Computed values

Task: estimate the RPA@r2SCAN on r2SCAN+rVV10 geometries result for wurtzite AlN ((0001) film at +1% biaxial strain, uniform polarization reversal through the layered hexagonal structure) (remark: not checked against measurements).
Answer: activation barrier for ferroelectric switching 359.3 meV per formula unit

Q: What does HSE06 on r2SCAN geometries give for a Ga atom (bonded to 4 O; 3.74 Å from the defect) at interstitial H (charge -1; as a hydroxyl; nearest metals Zn at 2.6 Å, In at 2.6 Å, In at 2.7 Å, Ga at 2.8 Å and Ga at 3.1 Å) in amorphous indium gallium zinc oxide with an atomic ratio of In:Ga:Zn = 4:2:3 (remark: such values missed their lab check; a learned potential made the glass; it may ionize in a larger cell; metals trap two of the electrons, and in HSE06 such forms are almost never as stable as charge +1)?
A: The ⁷¹Ga NMR quadrupolar coupling parameter C_Q is 20.2 MHz.